| formula | space group | case | functional | calculated energy band gap [eV] |
|---|---|---|---|---|
| Ta2NbRu3(110) slab | P4/mmm | 6.4 Å slab | r2SCAN | 0.00 |
| ordered Cd0.25Zn0.75Se0.5Te0.5(11-20) slab | P3m1 | 4.2 Å slab | HISS | 3.75 |
| Ag2Te3 | Immm | (010) surface, 13.0 Å film | HISS | 0.00 |
| SrCuO6I | P312 | (11-20) surface, 10.3 Å film | HISS | 3.00 |